Calculated properties

TaCuRb₂S₄ (Fddd), (100) facet, 4.1 Å film | DFT (PBEsol) | specific surface energy 1.07 J m⁻²
ZrNa₂Se₃ (C2/m), (010) facet, 6.0 Å film | DFT (r2SCAN) | E_vac − E_VBM 5.71 eV
Ta₂N (P3̄1m), substitutional germanium on the tantalum site, 16.7% Ge | SOGGA | density of electronic states g(E) within roughly 0.4 eV on either side of the Fermi level 0.370 states/eV per atom
Mg₃Ge₂ (P4₃2₁2), (100) facet, 5.3 Å film | DFT (LDA) (remark: doubtful: it includes the strain energy of another functional's geometry) | specific surface energy 0.79 J m⁻²
In₂AgNi₂ (P3̄m1), (112̄0) facet, 8.6 Å film | hybrid DFT (HSE06) | calculated band-gap energy 0.00 eV
MoZr₂HfC₄ (R3m), neutral zirconium-on-hafnium antisite defect, 32-atom cell, from the pure elements | DFT (r2SCAN) (remark: doubtful: the cells may differ in a second way, such as a distortion that only some of them made, so their differences needn't come from the stated change) | energy of formation 0.04 eV
In2Al4P5Sb (P3m1), neutral P-on-In antisite (next to 4 P), 36-atom cell, from the pure elements | DFT (PBEsol) | energy of formation 2.03 eV
HgAg₂SiSeTe₃ (Cm), (010) facet, 8.8 Å film | DFT (r2SCAN) | specific surface energy 0.28 J m⁻²
Hf2ZnC (R-3m), (11-20) surface, 6.5 Å film | DFT (PBEsol) | specific surface energy 2.48 J m⁻²
MnNbAs (P6̄2m) | hybrid DFT (HSE06) (remark: not the ground state) | density of electronic states g(E) within roughly 0.4 eV on either side of the Fermi level 0.387 states/eV per atom | degree of spin polarisation around E_F -1.65 % | highest spin moment of any atom 3.875 Bohr magnetons
SnNiNb (F4̄3m) | DFT (PBEsol) | density of electronic states g(E) within roughly 0.2 eV on either side of the Fermi level 1.257 states/eV per atom | mean Fermi velocity ⟨v_F⟩ 2.273 10⁵ m/s | modulus of rigidity (Hill average) 69.89 GPa | polycrystalline Young's modulus (Hill) 182.8 GPa | elastic stiffness constant C11 263.2 GPa | elastic stiffness constant C12 106.5 GPa
MgPb3S2Se2 (R-3m), (10-10) surface, 4.7 Å film | hybrid DFT (HSE06) | specific surface energy 0.18 J m⁻²
Ni₃HfGe₂ (P6₃/mmc) | GAM | density of electronic states g(E) within roughly 0.4 eV on either side of the Fermi level 0.567 states/eV per atom
MoNb₂SnS₈ (P3m1), neutral sulfur vacancy defect (site 1 of 8), 36-atom cell, from the pure elements | hybrid DFT (HSE06) (remark: doubtful: it includes the strain energy of another functional's geometry) | energy of formation 2.18 eV
Rh3Si (I4/mcm), (101) surface, 4.3 Å film | r2SCAN+SOC | vacuum work function 4.91 eV
SnZn₄Au₃Ca₂ (C222), substitutional indium on the gold site (8-fold site), 1 in 9 | DFT (r2SCAN) | cell parameter a 6.066 Å | lattice parameter b 6.033 Å | lattice constant c 11.32 Å | average nearest-neighbor distance at the 8-coordinate dopant site 2.920 Å | atomic volume change ΔΩ/Ω_0 1.172 %
MnS₂O₆F₂ (P3̄), two-dimensional crystal, 3 layers | r2SCAN+rVV10 | net spin moment 0.45 μB/atom
MoSnSe₄, two-dimensional crystal | SCAN+rVV10 | vacuum work function 5.53 eV
FeTi₄ (I4/m), (100) facet, 14.1 Å film | DFT (LDA) (remark: doubtful: it includes the strain energy of another functional's geometry) | specific surface energy 2.46 J m⁻²
Ir₂NbTiY (I4̄m2), (100) facet, 4.3 Å film | MS-PBEl | density of electronic states g(E) within roughly 0.2 eV on either side of the Fermi level 0.843 states/eV per atom
WP₂ (Cmc2₁), substitutional lead on the tungsten site, 1 in 12 | r2SCAN+SOC (remark: doubtful: it includes the strain energy of another functional's geometry) | substitution energy 5.51 eV
Na₂TeO₃ (P2₁/c), substitutional sulfur on the oxygen site (site 3 of 3), 1 in 24 | LMBJ | calculated maximum bandgap in the neighbourhood of the Fermi energy 4.188 eV | calculated energy gap between occupied and unoccupied states 4.188 eV
PbSrTe₂ (P3̄1m) | SevenNet-l3i5 (machine-learned potential) | Θ_D (elastic) 155.6 K
Pd₄InSb₃, slab model of the (010) surface, about 11 Å thick (on the ordered crystal's own axes) | DFT (r2SCAN) (remark: doubtful: this method may have relaxed the cell to another structure than the given one) | vacuum work function 5.02 eV